Simulation summary

Q: What does ωB97M-V//ωB97X-D3(BJ) give for dissociative ionization of gaseous Co(CO) to Co + CO⁺ + 2 e⁻ by electron impact (remark: not checked against measurements; spin-contaminated)?
A: The 0 K thermochemical threshold energy is 15.21 eV.

Q: What does B2GP-PLYP-D3(BJ)//ωB97X-D3(BJ) give for electron-impact cracking of InCl$_{2}$(OH$_{2}$) gas to InCl(OH$_{2}$)⁺ + Cl + 2e⁻ (remark: not checked against measurements)?
A: The 0 K thermochemical threshold energy is 10.61 eV.